Simulation summary

According to PBEsol ΔSCF on r²SCAN+rVV10 geometries, a C atom (bonded to H and 2 C, and to Ru of the surface; C-C 1.44 to 1.48 Å, C-surface Ru 2.17 Å; one of 2 alike) of intact adsorbed Mo(C6H6)2 on bare Ru(0001) (coverage 0.99 per nm²) (remark: not checked against measurements; partly dissociated, with a bond stretched by over 18%; at best metastable, as a reacted form is lower) has a core-level C 1s binding-energy shift (relative to C bonded to H, 2 C and Mo in gaseous Mo(C6H6)2, after adding the adsorbate-free surface's work function) of -0.95 eV.

At the HSE06 ΔSCF on r²SCAN geometries level, a defect pair of a carbon atom occupying an aluminum lattice site and a lanthanum atom occupying an aluminum lattice site in alpha-alumina (space group R-3c, #167) (charge -1, atom: C with 2 O at 1.36 to 1.38 Å and 1 La at 2.93 Å, part of the defect) (remark: such values missed their lab check) shows a C 1s XPS chemical shift vs. C on the Al site (q = +1) of -4.95 eV.

At the r²SCAN ΔSCF on r²SCAN+rVV10 geometries level, a C atom (in C2H6N; bonded to 3 H and N; one of 2 alike) of the adsorbed product of the step Zr(NMe2)4 → Zr(NMe2)3* + NMe2* on bare monoclinic HfO2(-111) (coverage 0.76 per nm²) (remark: not checked against measurements; the product may have lower forms) shows a C 1s chemical shift relative to C bonded to 3 H and N in gaseous tetrakis(dimethylamido)zirconium, averaged over 8 such atoms of -1.00 eV, an initial-state part of the C 1s shift (relative to C bonded to 3 H and N in gaseous Zr(NMe2)4, a mean over 8 such atoms) of 0.07 eV and a ΔEFS(C 1s) relative to C bonded to 3 H and N in gaseous Zr(NMe2)4, averaged over 8 such atoms of -1.07 eV.

At the r²SCAN ΔSCF on r²SCAN+rVV10 geometries level, a C atom (bonded to 3 H and N; C-N 1.45 Å) of intact adsorbed Ti(NMe2)4 on bare m-ZrO2(-111) surface (areal coverage of 0.75 per square nanometer) (remark: not checked against measurements) shows a core-level C 1s binding-energy shift relative to C bonded to 3 H and N in gaseous Ti(NMe2)4, a mean over 8 such atoms of -0.18 eV, an initial-state part of the C 1s shift (relative to C bonded to 3 H and N in gaseous Ti(NMe2)4, a mean over 8 such atoms) of 1.22 eV and a final-state (screening) part of the C 1s shift (relative to C bonded to 3 H and N in gaseous Ti(NMe2)4, a mean over 8 such atoms) of -1.40 eV.

At the PBEsol ΔSCF on r²SCAN+rVV10 geometries level, a C atom (in C4H10N; bonded to 2 H, N and C; one of 2 alike) of the adsorbed product of the step SiH2(NEt2)2 → SiH2(NEt2)* + NEt2* on bare wurtzite ZnO(10-10) (coverage 0.75 per nm²) (remark: not checked against measurements; the product may have lower forms) shows a C 1s XPS binding-energy shift from gaseous BDEAS C bonded to 2 H, N and C of -0.97 eV.

According to PBEsol ΔSCF on r²SCAN+rVV10 geometries, a C atom (in C9H17N2Zr; bonded to 3 H and N; one of 4 alike) of the adsorbed product of the step N-H* + ZrCp(NMe2)3 → N-Zr(C5H5)(NMe2)2* + HNMe2 on AlN(10-10) with one NH2 on each surface Al atom and one H on each surface N atom (areal coverage of 1.08 per square nanometer) (remark: not checked against measurements; the product may have lower forms) has a shift in C 1s binding energy from that of C bonded to 3 H and N in tris(dimethylamido)cyclopentadienylzirconium vapour of -1.40 eV.

At the PBEsol ΔSCF on r²SCAN+rVV10 geometries level, a C atom (bonded to 2 H, O and C) of intact adsorbed EtOH on Si0.5Ge0.5(100)-p(2×2) (clean, asymmetric-dimer model) (areal coverage of 0.82 per square nanometer) (remark: not checked against measurements; one random arrangement of the alloy; less sure, as electrons probably drifted into a level that the hole pulls down) shows a ΔEB C 1s (ref. C bonded to 2 H, O and C in gaseous EtOH) of -0.40 eV.

According to PBEsol ΔSCF on r²SCAN+rVV10 geometries, a C atom (bonded to 3 H and Si; one of 2 alike) of intact adsorbed SiMe2(OMe)2 on bare Cu(111) slab (areal coverage of 1.14 per square nanometer) (remark: not checked against measurements; the hole is probably overscreened in this small cell) has a core-level C 1s binding-energy shift (relative to C bonded to 3 H and Si in gaseous SiMe2(OMe)2, after adding the adsorbate-free surface's work function) of -0.30 eV.

According to PBEsol ΔSCF on r²SCAN+rVV10 geometries, a C atom (in CHO2; bonded to H and 2 O) of reacted HCOOH (split into CHO2 (on La) and H (on O)) on clean h-La2O3(0001) surface (areal coverage of 0.83 per square nanometer) (remark: not checked against measurements; other products may be lower; a little less sure, as it converged slowly) has a ΔEb(C 1s) relative to the C site with bonds to H and 2 O in an isolated HCOOH molecule of -2.66 eV.

At the PBEsol ΔSCF on r²SCAN+rVV10 geometries level, a C atom (bonded to 3 H and Al) of intact adsorbed AlMeCl2 on α-cristobalite SiO2(101) with 2.4 OSiMe3 and 2.4 OH per nm² (coverage 0.61 per nm²) (remark: not checked against measurements; one of several forms of this termination) shows a core-level C 1s binding-energy shift (relative to C bonded to 3 H and Al in gaseous AlMeCl2) of -2.08 eV.

According to RPBE ΔSCF on r²SCAN+rVV10 geometries, a C atom (bonded to 3 H and O) of intact adsorbed SiMe3(OMe) on bare C54-TiSi2(001) (coverage 0.64 per nm²) (remark: not checked against measurements; the thin slab distorts; the surface is metastable, as it has a lower form; at best metastable, as a reacted form is lower; a bond of the surface opens) has a core-level C 1s binding-energy shift (relative to C bonded to 3 H and O in gaseous SiMe3(OMe), after adding the adsorbate-free surface's work function) of -1.40 eV.

At the HSE06 ΔSCF on r²SCAN+rVV10 geometries level, a C atom (bonded to 3 H and Al; C-Al 1.98 Å) of intact adsorbed AlMe3 on β-Si3N4(10-10) with 4.5 NH2 and 4.5 NH per nm² (coverage 0.76 per nm²) (remark: not checked against measurements) shows a ΔBE(C 1s) vs. C bonded to 3 H and Al in AlMe3(g) of -2.16 eV.